Calculated properties

| formula | symmetry | case | functional | remark | result |
|---|---|---|---|---|---|
| InS | - | free-standing 2D crystal | PBE | - | electron affinity (EA) 4.86 eV |
| NiCo2Ge2 | P3m1 | - | PBEsol | doubtful: it includes the strain energy of another functional's geometry | heat of formation -0.21 eV/atom |
| Nb3V3S8 | Pm | - | PBEsol | - | density of states within about 0.4 eV of the Fermi energy 0.486 states/eV per atom |
| VPtTe4 | P2/m | - | PBEsol | - | density of states within about 0.2 eV of the Fermi energy 0.608 states/eV per atom; spin polarisation of the electronic states near the Fermi level 47.40 %; maximum local spin moment 1.565 μ_B |
| SnSi5C6 | P3m1 | ε_biax = -1.2% in the (0001) plane | PBE+D3 | - | calculated bandgap 0.78 eV |
| GaAl2P3 | I-4m2 | - | GW (G0W0 from PBEsol) | - | calculated direct band gap 2.568 eV |
| Ba2Mn2Sb3Bi | I4mm | ε_biax = +1.5% in the (001) plane | PBE | - | calculated bandgap 0.00 eV |
| Pb2GeSe3 | P-3m1 | - | PBE | - | heat of formation -0.43 eV/atom |
| HfTiO4 | Pmmm | ε_[100] = -2.4%, uniaxial | CHGNet 0.3.0 (machine-learned potential) | - | atomic volume 11.6 A^3/atom |
| Ca2VSi2O8 | P4bm | - | PBE+U | - | a 8.374 Å; cell length c 4.995 Å |
| NbW3 | Pm-3m | in the unit cell of NbZn3 | PBE | - | density of states within about 0.2 eV of the Fermi energy 1.276 states/eV per atom; avg. Fermi velocity vF 4.009 10⁵ m/s |
| TiSe2 | - | free-standing 2D crystal | PBEsol | - | a 3.463 Å; nearest-neighbor distance averaged over all atoms 2.532 Å; thickness excluding van der Waals radii 3.109 Å |
| Ga3AlP3As | P3m1 | - | PBEsol | - | a 3.879 Å; cell length c 12.78 Å; density ρ 4.029 g cm⁻³; nearest-neighbor distance averaged over all atoms 2.372 Å |
| HfTi3Si4 | P21/m | - | r2SCAN | - | heat of formation -0.80 eV/atom |
| B4 MgSe | - | - | PET-OMAD-S (machine-learned potential) | - | C44 10.34 GPa; Voigt-Reuss-Hill Poisson ratio ν_VRH 0.393; longitudinal sound velocity vl (polycrystalline) 4.409 km/s; aggregate shear-wave velocity VS 1.852 km/s; Debye temperature from elastic constants 210.1 K |
| CoTiF6 | Fm-3m | -4.5% biaxial strain in the (001) plane, other dimensions held | HSE06 | not the ground state | maximum local spin moment 2.570 μ_B |
| ZrGeSi4N8 | Pm | - | GFN1-xTB (tight binding) | doubtful | electron band mass 3.62 mₑ |
| GeSi2N4 | Cc | ε_[010] = +1%, uniaxial | PBE | - | longest Si–X distance (X = first-shell neighbor) 1.789 Å; strain averaged over the two transverse directions -0.246 % |
| InSn | P63/mmc | +0.5% biaxial strain in the (11-20) plane | PBE+D3(BJ) | without LO-TO splitting | ω_max(Γ) 123 1/cm |
| InVC2 | P3m1 | -2% uniaxial strain along [0001] | r2SCAN | doubtful | density of states within about 0.2 eV of the Fermi energy 0.260 states/eV per atom |
| Ge7Si | C2/m | ε_biax = -0.5% in the (001) plane | PET-OMAD-S (machine-learned potential) | - | atomic volume 22.2 A^3/atom |
| In3PAsSb | Imm2 | - | PBE | - | atomic volume 30.5 A^3/atom |
| GeSi5N8 | Pm | ε_biax = -1.5% in the (001) plane | PBE | - | longest Si–X distance (X = first-shell neighbor) 1.764 Å; strain perpendicular to the (001) plane 1.085 % |
| In4Te2SeS | P3m1 | P3m1-type order, 0% pairs of dissimilar atoms | PBE+D3(BJ) | - | atomic volume 31.2 A^3/atom |